La2Sb2O7 in P1 by r2SCAN meta-GGA -> average QTAIM charge of La 2.17 e, average QTAIM charge of Sb 2.51 e, average QTAIM charge of O -1.34 e
YMg2Pt2 intermetallic in Cmc2_1 by r2SCAN meta-GGA -> interband ε2 at 0.5 eV 87, interband ε2 at 0.75 eV 61, interband ε2 at 1 eV 50, interband ε2 at 1.25 eV 31, interband ε2 at 1.5 eV 22, interband ε2 at 2 eV 14